DFT results

formula & space group & method & result \\
\hline
YAlGe & No. 187 & DFT-r2SCAN & volume-specific absorption cross-section σ_abs/V of a small sphere in H₂O (400–700 nm) 15 μm²/μm³; volume-specific absorption cross-section σ_abs/V of a small sphere in H₂O (700–1350 nm) 4.2 μm²/μm³ \\
Pd2NiSn & No. 123 & DFT-r2SCAN & B0 172 GPa \\
Co2FeGe & No. 123 & DFT-r2SCAN & volume per atom 11.7 Å3/atom \\
Ag2MgGeSe4 & I-4 & r2SCAN+rVV10 & modulus of rigidity 12.1 GPa; E 33.6 GPa; Poisson's ratio (μ) 0.39; density ρ 5.13 g/cc; bulk modulus B 52.4 GPa; AU 0.72 \\
Nb2Co3Ga & No. 194 & DFT-r2SCAN & dNN(Co–Co) 2.33 angstrom; first-neighbor distance r(Co–Ga) 2.49 angstrom; first-neighbor distance r(Nb–Co) 2.83 angstrom \\
Sc6IrCu5 & Cmmm & DFT-r2SCAN & ρλ along the worst axis 14.4 ×10⁻¹⁶ Ω m² \\
FeAs4 & C2221 & DFT-r2SCAN & average Fe Bader charge 0.32 e; average As Bader charge -0.08 e \\
RbTlCdO2 & No. 12 & r2SCAN+rVV10 & calculated smallest direct band-gap energy Eg,dir 1.62 eV; calculated E_gap with SO coupling 1.46 eV \\
KZn(HSO4)(SO4)·2H2O & P1 & DFT-HSE06 & calculated smallest direct band-gap energy Eg,dir 7.08 eV; calculated E_gap with SO coupling 6.97 eV \\
Zr4C2SbS & No. 187 & DFT-r2SCAN & E_form -1.23 eV per atom \\
Sc2O2(SeO3) & No. 14 & DFT-r2SCAN & density of states effective mass for electrons 2.6 mₑ; electron effective density of states (Nc) at 300 K 1e+20 cm^-3; E_CB2 − E_CB1 0.14 eV; valence-band hole effective mass 6.4 mₑ; hole DOS mass mdh 5.3 mₑ; valence band effective density of states Nv at 300 K 3.1e+20 cm^-3 \\
Ni5Te2O12 & C2 & r2SCAN+U & volume per atom 11.3 Å3/atom \\
NaCaSiO3(OH) & No. 4 & r2SCAN shifted to the HSE06 gap & direct absorption edge (α = 1 μm⁻¹) 6.92 eV; calculated absorption onset relative to the band gap 0.62 eV; direct absorption edge (α = 10 μm⁻¹) 7.64 eV; direct contribution to the absorption coefficient at 589 nm 0.00 per μm; limiting efficiency of a 0.5-micrometre-thick solar cell based on the direct absorption spectrum 0.0 % \\
Y2Au6In & No. 12 & DFT-r2SCAN & In 5p orbital occupancy per atom 2.4; In 5p-band center vs. EF (occupied states) -3.49 eV \\
CsNiNpSe3 & No. 11 & r2SCAN+rVV10 & first-neighbor distance r(Ni–Se) 2.37 angstrom; first-neighbor distance r(Np–Se) 2.84 angstrom; first-neighbor distance r(Cs–Se) 3.60 angstrom \\
Sr2YMn3O8 & No. 123 & DFT-HSE06 & calculated VBM–CBM gap 0.00 eV \\